First-principles data

When a pair of neutral Sn and Pt atoms in vacuum (lowest-energy electronic solution found, head-on encounter, energy as ECM) is calculated with scalar-relativistic Hartree-Fock (remark: not checked against measurements), the distance of closest approach at 1000 eV is 0.759 Å and the distance of closest approach at 3000 eV is 0.558 Å. We ran PBEsol on the band of the antisymmetric Ge-H stretch of GeH3 bonded to Si (2 modes per cell) at the reacting site after the step GeH4(g) → GeH3* + H* (at an adatom and the nearest rest atom (bare Si and bare Si)) on clean Si(111)-2×2 with adatoms (1.5 nm² cell) (remark: not checked against measurements; the product may have lower forms; rough, from few k-points) and found that its integrated IR absorption intensity per cell, summed over both in-plane polarisations is 200 km/mol. When an O atom (bonded to 2 In and 1 Ga at 1.91 to 2.09 Å) in non-crystalline In–Ga–Zn oxide with [In]:[Ga]:[Zn] = 2:1:1 (pristine, quenched model 1) is calculated with LAK on r2SCAN geometries (remark: such values missed their lab check; a learned potential made the glass), the ¹⁷O quadrupole coupling constant (C_Q) is 4.18 MHz. We ran B2GP-PLYP-D3(BJ)//ωB97X-D3(BJ) on the gas-phase dissociative ionization e⁻ + GaMe2(OH2) → GaMe2 + H2O⁺ + 2 e⁻ (remark: not checked against measurements) and found that its minimum energy thermochemically required for the reaction at 0 K is 12.76 eV. When an O atom (neighbours Zn at 2.05 Å (which has 5 O), In at 2.12 Å (5 O), In at 2.18 Å (5 O), In at 2.27 Å (5 O); 2.72 Å from the defect) at an O vacancy holding one H (charge +1; as H on metal; the missing O was bonded to 3 In and 1 Zn; nearest metals In at 2.1 Å, In at 2.3 Å, In at 2.4 Å, Zn at 2.4 Å and Zn at 3.0 Å) in a-InGaZnO4 is calculated with r2SCAN (remark: not checked against measurements; a learned potential made the glass; without the cell's charged background, about 0.2 eV higher per unit of positive charge; with the core hole its sign may differ), the O 1s binding energy shift in the initial-state approximation, relative to the O mean in the pristine film is 0.35 eV and the initial-state O 1s core-level shift (CLS) from the same atom's binding energy in the pristine structure is 0.48 eV. When the loss of Br⁻ from HfCl2Br2 on gas-phase electron attachment to leave neutral HfCl2Br is calculated with r2SCAN-D4//ωB97X-D3(BJ) (remark: not checked against measurements), the minimum energy thermochemically required for the reaction at 0 K is 1.24 eV. When one H2 molecule in x = 1.75 composition of a-SiOₓ modeled by Si40O70 (deepest energy well in a single cell, centered 3.04 Å from the closest atom of the undisturbed matrix, with a closest contact of 2.78 Å between H and O) is calculated with r2SCAN+rVV10 (remark: not checked against measurements; the glass is a bond-switching model), the incorporation energy E_inc (free-gas reference, negative means bound) is -0.13 eV and the zero-point correction to the dissolution energy is 0.05 eV. When the gas-phase dissociative ionization e⁻ + AlH3(NMe3) → AlH2(NMe3) + H⁺ + 2 e⁻ is calculated with r2SCAN-D4//ωB97X-D3(BJ) (remark: not checked against measurements), the minimum energy thermochemically required for the reaction at 0 K is 17.19 eV. When an O atom (bonded to 1 In and 2 Zn at 1.93 to 2.06 Å) in non-crystalline In–Ga–Zn oxide with [In]:[Ga]:[Zn] = 4:2:3 (pristine, quenched model 1) is calculated with r2SCAN (remark: such values missed their lab check; a learned potential made the glass), the ¹⁷O quadrupole coupling constant (C_Q) is 5.67 MHz and the electric-field-gradient (EFG) asymmetry η is 0.16. When the oxidative attack of H2O2 together with HCl on the Si–Si bond of the silicon model cluster Si(OH)3-SiH3 in water (3 additional explicit water molecules, 1 M preassociated etchant, stepwise oxidation) is calculated with LC-ωPBE-D3(BJ)/SMD//B3LYP-D4 (remark: this method missed its lab check), the Gibbs energy of activation at 25 °C taken as the largest increase from the reactants or any preceding minimum is 107.0 kJ mol⁻¹ and the log10 of the Eyring rate constant per bond (s⁻¹) at 25 °C and 1 M preassociated etchant is -6.0. We ran PBE0-D3(BJ)//ωB97X-D3(BJ) on gaseous SnCl3I (name: trichloroiodotin) (remark: not checked against measurements; probably a little low, as the bonds to iodine come out too short) and found that its vertical electron affinity (VEA) is 1.56 eV and its VDE of the anion is 3.53 eV. We ran r2SCAN on r2SCAN+rVV10 geometries on a freestanding ZrO2 membrane with (101) faces and 8 cation layers, derived from the tetragonal P42/nmc polymorph (top and bottom surfaces each with 4 H2O added per 45 Å², Miller indices of the 3.6 × 3.6 × 5.2 Å cell) (remark: the same calculation in r2SCAN+rVV10 missed its lab check) and found that its γ_surf (mean of both faces, relative to the crystal and free H2O at 0 K) is -0.3 J m⁻² and its adsorption energy per H2O relative to the bare film (negative if favorable) is -1.109 eV. When an adlayer of atomic N on Mo/N-terminated β-Mo2N(001) (1.08 nm² cell) is calculated with r2SCAN+rVV10//rev-vdW-DF2 (remark: not checked against measurements; the surface itself rearranges), the ΔEf per adsorbate at 9.3 nm^-2 vs. N2(g), mean is -1.09 eV. We ran r2SCAN+rVV10 on platinum ad-atom on a free-standing InSe sheet one layer thick (remark: such values missed their lab check) and found that its (+1/0) level relative to the valence band maximum is 0.02 eV, its (+1/0) level's depth below the conduction band minimum is 2.05 eV, its Fermi-level position of the +1/0 charge-state transition, with the vacuum level as zero is -6.25 eV, its (0/-1) level relative to the valence band maximum is 2.13 eV, its (0/-1) level's depth below the conduction band minimum is -0.06 eV and its Fermi-level position of the 0/-1 charge-state transition, with the vacuum level as zero is -4.14 eV. When V_Hf in tetragonal Hf2Si (I4/mcm) is calculated with r2SCAN + dilute-defect thermodynamics (remark: not checked against measurements), the effective defect formation energy in the stoichiometric compound at low temperature is 4.04 eV. When an O atom (bonded to 2 In, 1 Ga and 1 Zn; 3.29 Å from the defect) at an O vacancy (charge 0; the missing O was bonded to 2 In, 1 Ga and 1 Zn; nearest metals Ga at 1.7 Å, Zn at 1.7 Å, In at 2.5 Å, In at 3.0 Å and Ga at 3.5 Å) in non-crystalline In–Ga–Zn oxide with [In]:[Ga]:[Zn] = 5:1:3 is calculated with HSE06 on r2SCAN geometries (remark: such values missed their lab check; a learned potential made the glass), the ¹⁷O quadrupole coupling constant (C_Q) is -3.03 MHz.